First-principles data

Compound, System, Theory, Remark, Result
(101) surface of α-cristobalite SiO2 with 4.9 Q³ silanols/nm², "band of the bend of OH bonded to Si (mixed with the Si-O stretch of OH bonded to Si; motion of the slab's own bonds; 2 modes per cell) at the reacting site before the step O-H* + HfCp2Me2 → O-Hf(C5H5)2Me* + CH4, 1.6 nm² supercell", PBEsol, "not checked against measurements; rough, from few k-points", in-plane IR intensity per cell (x + y) 230 km/mol
otherwise hydrogen-terminated Si(110) surface, "band of the rock of SiH3 bonded to Ge (mixed with the rock of SiH3 bonded to Si; 2 modes per cell) at the reacting site after the step Si2H6(g) → SiH3* + SiH3* (at two bonded surface atoms (bare Si and bare Ge)), 1.3 nm² supercell", r2SCAN+rVV10, not checked against measurements; the product may have lower forms, IR intensity per cell from the dynamic dipole normal to the surface 1.4 km/mol
amorphous InGaZnO4 slab bearing 6.9 OH per square nanometer of surface, "band of the Ga-O stretch of O bonded to Ga and Si (one mode per cell) at the reacting site before the step O-H* + O-SiH2(NEt2)* → (O)2SiH2* + HNEt2 (earlier: SiH2(NEt2)2 binds at O-H and loses NEt2 as HNEt2), 1.2 nm² supercell", PBEsol, "not checked against measurements; one small patch, and a learned potential made the glass", IR intensity per cell from the dynamic dipole normal to the surface 11 km/mol
β-Si3N4(0001) with NH2 and NH coverages of 6.0 and 6.0 nm⁻², "band of the bend of NH bonded to two Si (the 2nd highest in wavenumber of 4 such; one mode per cell) at the reacting site after the step N-H* + SiCl4 → N-SiCl3* + HCl, 1.5 nm² supercell", rev-vdW-DF2, not checked against measurements; the product may have lower forms, IR intensity per cell from the dynamic dipole normal to the surface 0.0 km/mol
"Ru(0001), with a quarter layer of O in hcp hollows (2×2)", "band of the umbrella of CH3 bonded to In (2 modes per cell) at the reacting site after the step InMe3 → InMe2* + Me*, 1.0 nm² cell", r2SCAN+rVV10, not checked against measurements; the product may have lower forms, IR intensity per cell from the dynamic dipole normal to the surface 0.1 km/mol